Calculated properties

PtO2 (R-3m) by LDA+U => lowest zone-center optical phonon frequency (negative if imaginary) 526.4 cm⁻¹
Ga3AlSb4 (Amm2), under uniaxial strain of +2.4% in the [001] direction by SOGGA => strain energy per atom 2.884 meV per atom, uniaxial stress σ (positive in tension) 1.426 GPa
FrK3Br4 (Cmmm) by PBEsol => incompressibility 14 GPa
KRbSiF2Cl4 (Cm) by r2SCAN => atomic volume 23.9 Å3/atom
Zn4GeSe5 (I4) by vdW-DF2 => atomic volume 23.9 Å3/atom
Nb2IrPt5 (I4/mmm) by MACE-MPA-0 (machine-learned potential) => G_H 103.1 GPa, E_VRH 273.9 GPa, max. Γ phonon freq. (computed cell) 185.5 cm⁻¹, mixing energy relative to NbIr3 and NbPt3 in the Pm-3m structure -12.07 meV per atom, Poisson's ratio from the Hill-averaged bulk and shear moduli 0.329, aggregate compressional wave velocity V_P 4.761 km/s
ZrSn2S5Se (P3m1), under biaxial strain of +1.6% in the (0001) plane by PET-OMat-S+D3(BJ) (machine-learned potential) => lowest zone-center optical phonon frequency (negative if imaginary) 23.46 cm⁻¹
cristobalite-type AlPO4 (I-4), -3% biaxial strain in the (001) plane by B1WC => calculated bandgap energy 7.64 eV; vs experimental value: unstrained AlPO4 (phase not stated): optical gap 8.1 eV
In2Ga2BNP4 (Cm) by HSE06 => ΔH_f -0.17 eV atom⁻¹
Ru2C (Pnnm), same cell size and shape as Co2C by HISS => DOS near E_F (about ±0.2 eV) 0.544 states/eV per atom
PtS (P42/mmc) by PBEsol => lowest zone-center optical phonon frequency (negative if imaginary) 107.3 cm⁻¹, average lattice thermal conductivity at 300 K 55.94 W/m-K, 300 K lattice thermal conductivity (LTC) transverse to the c axis 54.93 W/m-K, κ_ph ∥ c at 300 K 57.97 W/m-K, mean phonon thermal conductivity κ_ph at 300 K, excluding phonon-isotope scattering 58.08 W/m-K
Sr3Co2O6 (I4/mmm) by PBEsol+U => DOS near E_F (about ±0.4 eV) 0.440 states/eV per atom, spin polarization near the Fermi level 35.05 %, maximum atom-resolved spin moment 2.198 Bohr magnetons
Sc2AsTe (C2/m) by PBEsol => atomic volume 22.1 Å3/atom
La4Ge2Br3Cl (Cm) by r2SCAN (remark: doubtful) => electron effective mass 0.39 mₑ
SrCa2Zn2 (Cmmm) by HISS => incompressibility 23 GPa
Ba2TlInBr5Cl (P1) by MGGAC => calculated bandgap energy 3.96 eV
L12-ordered Au3Cu by r2SCAN+SOC => calculated bandgap energy 0.00 eV; vs experimental value: band gap 0 eV (ordered L1_2, metallic, no gap)
Zn4SSe3 (P3m1) by HISS+SOC => calculated bandgap energy 2.84 eV
delafossite CuInO2, uniaxial strain ∥ [0001]: +1%, transverse dimensions constant by GW (G₀W₀@PBEsol) => calculated bandgap energy 1.34 eV
CdZn4Te5 (I-4m2) by B3PW91 => calculated bandgap energy 2.22 eV
FrNa4Br5 (Immm) by PBEsol0 => calculated smallest valence-to-conduction band gap at the same k-point 5.460 eV
awaruite (Ni3Fe), under uniaxial strain of -1% in the [110] direction by LDA => magnetic moment per atom 1.14 Bohr magnetons per atom; vs experimental value: unstrained Fe0.25Ni0.75 (Pm-3m): saturation moment per atom 1.22 μB (single crystal, 300 K, atomically ordered, volume magnetization)
MgCuF4 (P21/c) by r2SCAN => atomic volume 11.1 Å3/atom
Mo2GaC (P-6m2) by HSE06 => θ_D from elastic constants 579.9 K
WIr2Si2 (P-3m1) by OFR2 => atomic volume 14.8 Å3/atom
LaAlGe (I41md) by PET-OMat-S (machine-learned potential) => lowest zone-center optical phonon frequency (negative if imaginary) 80.25 cm⁻¹
CsNa2H3 (Immm) by r2SCAN => lowest zone-center optical phonon frequency (negative if imaginary) 79.62 cm⁻¹, average high-frequency dielectric constant 2.948, isotropically averaged refractive index n(λ → ∞) 1.717
ZrTi3Au4Al4 (C2/m) by PET-OMat-S (machine-learned potential) => ΔH_f -0.55 eV atom⁻¹
Zr2AuGa (P4/mmm) by PBEsol => incompressibility 130 GPa
Cd3ZnTe4 (Amm2), under uniaxial strain of +3% in the [100] direction by PBE0-1/3 => lowest zone-center optical phonon frequency (negative if imaginary) 32.74 cm⁻¹
Cs2SeI4 (I4/mmm), under biaxial strain of +2.4% in the (001) plane by WC => strain energy per atom 1.645 meV per atom, average in-plane stress (tensile positive) 0.235 GPa
HgZn2S3 (Imm2) by Stillinger-Weber (force field) => atomic volume 21.4 Å3/atom